Calculated properties

[r2SCAN shifted to the HSE06 gap + spin-orbit coupling] PaCu₄Ag [F4̄3m, cubic]: refractive index at long wavelengths = 6.08, electronic permittivity = 36.9, refractive index at 589 nm = 4.07, onset of direct absorption at 1 per μm = 0.61 eV, calculated onset above band gap = 0.25 eV, onset of direct absorption at 10 per μm = 0.81 eV
[r2SCAN+rVV10 shifted to the HSE06 gap] vacancy-ordered double perovskite Cs2HfBr6 [Fm-3m]: refractive index at long wavelengths = 1.88, electronic permittivity = 3.54, refractive index at 589 nm = 1.93, Abbe number = 24, onset of direct absorption at 1 per μm = 4.53 eV, calculated onset above band gap = 0.15 eV
[r2SCAN+rVV10 shifted to the HSE06 gap] terbium(III) telluride (Tb₂Te₃) [Fddd, orthorhombic]: refractive index at long wavelengths = 2.93, electronic permittivity = 8.61, refractive index at 589 nm = 3.91, birefringence at long wavelengths = 0.010, birefringence at 589 nm = 0.138, onset of direct absorption at 1 per μm = 1.96 eV
[r2SCAN+rVV10 shifted to the HSE06 gap] SrCa2Sb2 [P-3m1]: refractive index at long wavelengths = 2.70, electronic permittivity = 7.31, refractive index at 589 nm = 3.25, birefringence at long wavelengths = 0.057, birefringence at 589 nm = 0.110, onset of direct absorption at 1 per μm = 2.42 eV
[r2SCAN shifted to the HSE06 gap] BaCu₂Se₂ [Pnma, orthorhombic]: refractive index at long wavelengths = 2.83, electronic permittivity = 8.01, refractive index at 589 nm = 3.24, birefringence at long wavelengths = 0.189, birefringence at 589 nm = 0.330, onset of direct absorption at 1 per μm = 1.76 eV
[r2SCAN+rVV10 shifted to the HSE06 gap] NaCaScCl₆ [P3̄1c, trigonal]: refractive index at long wavelengths = 1.72, electronic permittivity = 2.95, refractive index at 589 nm = 1.75, birefringence at long wavelengths = 0.018, birefringence at 589 nm = 0.019, Abbe number = 36
[r2SCAN shifted to the HSE06 gap] Li₃SrP₂ [C2/m, monoclinic]: refractive index at long wavelengths = 2.71, electronic permittivity = 7.32, refractive index at 589 nm = 3.08, birefringence at long wavelengths = 0.202, birefringence at 589 nm = 0.204, onset of direct absorption at 1 per μm = 1.79 eV
[r2SCAN+rVV10 shifted to the HSE06 gap] Ba₂NiZrS₅ [Cmc2₁, orthorhombic]: refractive index at long wavelengths = 2.55, electronic permittivity = 6.51, refractive index at 589 nm = 2.89, birefringence at long wavelengths = 0.311, birefringence at 589 nm = 0.507, onset of direct absorption at 1 per μm = 1.55 eV